- TiMo4 (space group R-3m, no. 166): DFT-HSE06 average DOS within approximately ±0.4 eV of the Fermi level 0.452 states/eV per atom
- Hg3STe2 (space group Cmc21), (010) surface, 7.7 Å film: DFT-PBEsol ionization energy 5.09 eV
- Zr4AuGa (space group P4/mcc, no. 124), neutral gallium monovacancy, periodic cell with 24 atoms: DFT-PBEsol average DOS within approximately ±0.4 eV of the Fermi level 1.173 states/eV per atom
- Ta3Si5C8 (space group P3m1, no. 156), niobium substituting for tantalum (site 1 of 3), 16.7% Nb substitution: HSEsol average DOS within approximately ±0.4 eV of the Fermi level 0.234 states/eV per atom